## In3Sb2Te in P63/mmc
r²SCAN results
formation enthalpy: -0.2 eV/atom

## SrMnGe in P4/nmm
SevenNet-0 (machine-learned potential) results
formation enthalpy: -0.3 eV/atom

## LaMoN3 in Ama2
WC results
formation enthalpy: -1.2 eV/atom

## Pb3Ge6C in R3m
r²SCAN results
remark: doubtful: it includes the strain energy of another functional's geometry
formation enthalpy: 0.5 eV/atom

## S7TeVW3 in P3m1, spin-polarized, FM
TM results
remark: doubtful: it includes the strain energy of another functional's geometry
formation enthalpy: -0.8 eV/atom

## TaSe5 in Cmcm
rVV10 results
formation enthalpy: -0.3 eV/atom

## TiMoSiC3 in P3m1
SCAN results
remark: doubtful: it includes the strain energy of another functional's geometry
formation enthalpy: 0.0 eV/atom

## 1T-CCl2Lu2
HSE06+D3(BJ) results
formation enthalpy: -1.8 eV/atom

## Al5As4Sb in I-4
HSE results
formation enthalpy: -0.6 eV/atom

## In2NiPd in P3m1
GGA-PBEsol results
formation enthalpy: 0.1 eV/atom

## Ni6Pd2Sn3Sb in Pmm2
MACE-MPA-0 (machine-learned potential) results
formation enthalpy: -0.2 eV/atom

## AsO8VY2 in I-4
r²SCAN results
formation enthalpy: -3.0 eV/atom

## Co3CuNi3Pt in Fmmm
GGA-PBEsol results
formation enthalpy: 0.0 eV/atom

## Al3As3Ga4N4 in Imm2
OFR2 results
remark: doubtful: it includes the strain energy of another functional's geometry
formation enthalpy: -0.4 eV/atom

## HfMoSe6Zr in R3
LDA results
remark: doubtful
formation enthalpy: -1.0 eV/atom

## AlCOY in R-3m
SCAN+rVV10 results
formation enthalpy: -1.9 eV/atom

## CdCu4Hf in F-43m
GGA-PBEsol results
formation enthalpy: -0.2 eV/atom

## PtRu8 in I4/mmm
r²SCAN results
formation enthalpy: 0.1 eV/atom

## GaInZr4 in C2/m
GGA-PBEsol results
formation enthalpy: -0.3 eV/atom

## Nb2Ru3Sn2 in R3m
r²SCAN results
formation enthalpy: -0.4 eV/atom

## AuInSr in Pnma
r²SCAN results
formation enthalpy: -0.7 eV/atom

## CsCl-type indium monotelluride
RPA@r²SCAN results
formation enthalpy: -0.1 eV/atom
lab value: InTe (I4/mcm): formation enthalpy = -17.2 kcal/mol (298 K)

## GaLiY in C2/m
r²SCAN+rVV10 results
formation enthalpy: -0.4 eV/atom

## O12Se4SnTi in P-1
LAK results
remark: doubtful: it includes the strain energy of another functional's geometry
formation enthalpy: -1.5 eV/atom

## Cl2CrF4La in I4/mmm, spin-polarized, FM
GGA-PBEsol results
formation enthalpy: -2.8 eV/atom

## Ag8Al3Ga3 in Pm, Pm order with 58% unlike pairs
r²SCAN+D4+SOC results
remark: doubtful: it includes the strain energy of another functional's geometry
formation enthalpy: 0.0 eV/atom

## FeCo2Ni in I-4m2
r²SCAN results
formation enthalpy: -0.1 eV/atom

## Ir3Ru3W2 in P-3m1
r²SCAN results
formation enthalpy: -0.3 eV/atom

## Hg4GeSTe4 in I4mm
GGA-PBEsol results
formation enthalpy: -0.1 eV/atom

## AgAu6In2 in C2/m
SCAN results
remark: doubtful: it includes the strain energy of another functional's geometry
formation enthalpy: -0.1 eV/atom

## Cl6CoRh in R-3
optPBE-vdW results
remark: doubtful: it includes the strain energy of another functional's geometry
formation enthalpy: -0.7 eV/atom

## Sr2Ag2PSb in P-6m2
GGA-PBEsol results
formation enthalpy: -0.7 eV/atom